First-principles data

NbGeAs (P4/nmm, tetragonal), neutral interstitial Ge, 24-atom cell / GAM / density of states within about 0.4 eV of the Fermi level 0.389 states/eV per atom
Au2AgZn (P4/mmm, tetragonal) / AM05 / density of states within about 0.4 eV of the Fermi level 0.255 states/eV per atom
Pd3Se4 (R-3m, rhombohedral), neutral vacancy on the Se sublattice (site 2 of 2), 28-atom cell / HSE06 / density of states within about 0.4 eV of the Fermi level 0.251 states/eV per atom
Mn2Ni4Au2N (I4/mmm, tetragonal) / PBEsol+SOC (remark: not the ground state) / density of states within about 0.4 eV of the Fermi level 0.673 states/eV per atom / largest spin moment on one atom 3.293 μB / largest orbital moment on one atom, in size 0.037 μB
NbVI6 (P-31m) / rVV10 (remark: doubtful: the moment doesn't fit the electron count, so bands are partly filled on this k-mesh) / density of states within about 0.4 eV of the Fermi level 0.678 states/eV per atom / spin polarisation near the Fermi level 60.61 % / largest spin moment on one atom 2.206 μB
SrNi2Al9 (P6/mmm), Pd substituting for Ni, 1 in 12 / r2SCAN+rVV10 / density of states within about 0.4 eV of the Fermi level 0.325 states/eV per atom
Hf4ZrRh (P4/mmm, tetragonal), substitutional Y impurity at the Hf site (12-fold site), 12.5% Y / SOGGA / density of states within about 0.4 eV of the Fermi level 1.156 states/eV per atom
Ti3AuH3 (Pm-3n, cubic), substitutional Sb impurity at the Au site, 1 in 4 / HSE06 / density of states within about 0.4 eV of the Fermi level 0.332 states/eV per atom
NbMoAg2Al4 (Pmm2, orthorhombic), neutral vacancy on the Al sublattice (site 1 of 4), 32-atom cell / GGA-PBEsol / density of states within about 0.4 eV of the Fermi level 0.746 states/eV per atom
Pd3Ag2Al (C2/m, monoclinic), substitutional Pb impurity at the Al site, 1 in 6 / AM05 / density of states within about 0.4 eV of the Fermi level 0.284 states/eV per atom
Ru2Zn11In (C2, monoclinic), far pair / OFR2 / density of states within about 0.4 eV of the Fermi level 0.380 states/eV per atom
PdNi5PtGe4 (P3m1, trigonal), substitutional In impurity at the Ge site (8-fold site), 1 in 12 / SG4 / density of states within about 0.4 eV of the Fermi level 0.551 states/eV per atom
Ca3InO (Pm-3m, cubic), neutral vacancy on the In sublattice, 35-atom cell / HISS / density of states within about 0.4 eV of the Fermi level 0.351 states/eV per atom
Ba3Hg10In (C2/m, monoclinic), neutral In antisite on the Hg site (11-fold site), 28-atom cell / r2SCAN+SOC / density of states within about 0.4 eV of the Fermi level 0.460 states/eV per atom
Hf6InPb (P-6m2, hexagonal) / GGA-PBEsol / density of states within about 0.4 eV of the Fermi level 0.796 states/eV per atom / shear modulus (Hill average) 44.77 GPa / Young's modulus (Hill average) 118.8 GPa / highest zone-centre vibration of the computed cell 154.0 cm⁻¹ / Poisson's ratio (Hill average) 0.327 / longitudinal speed of sound in a polycrystal 3.577 km/s
Ti3Pt2PdZn2Al (Amm2), Mn substituting for Ti (site 1 of 2), 16.7% Mn / AM05 / density of states within about 0.4 eV of the Fermi level 0.733 states/eV per atom / spin polarisation near the Fermi level 3.59 % / net spin moment of the cell 2.76 μB / largest spin moment on one atom 3.366 μB
CrMn2Pt (P4/mmm, tetragonal), neutral interstitial O atom, 32-atom cell / r²SCAN / density of states within about 0.4 eV of the Fermi level 0.959 states/eV per atom / spin polarisation near the Fermi level 17.81 % / largest spin moment on one atom 3.936 μB
MgNiSi3 (C2/m, monoclinic), substitutional Pt impurity at the Ni site, 1 in 10 / r²SCAN / density of states within about 0.4 eV of the Fermi level 0.232 states/eV per atom
ScPt2Zn3 (P6/mmm, hexagonal), neutral vacancy on the Sc sublattice, 36-atom cell / r2SCAN+SOC / density of states within about 0.4 eV of the Fermi level 0.449 states/eV per atom
CaMg14Zr (P-6m2, hexagonal), neutral Ca antisite on the Mg site (next to 2 Ca and 10 Mg), 32-atom cell / HSE06 / density of states within about 0.4 eV of the Fermi level 0.466 states/eV per atom
Sc2ZrAl6 (P6/mmm, hexagonal) / LDA / density of states within about 0.4 eV of the Fermi level 0.383 states/eV per atom
PtNi3Al4 (I4/mmm, tetragonal), neutral Ni antisite on the Pt site, 32-atom cell / vdW-DF-cx / density of states within about 0.4 eV of the Fermi level 0.428 states/eV per atom
Ba2Ti5O9 (P4/mmm, tetragonal), neutral vacancy on the O sublattice (site 3 of 4), 32-atom cell / r2SCAN+D3(BJ)-ATM / density of states within about 0.4 eV of the Fermi level 0.356 states/eV per atom
inverse Heusler Fe2CoSi (F-43m), neutral Co vacancy, 32-atom cell / GGA-PBEsol / density of states within about 0.4 eV of the Fermi level 0.600 states/eV per atom / spin polarisation near the Fermi level 13.17 % / net spin moment of the cell 36.39 μB / largest spin moment on one atom 2.612 μB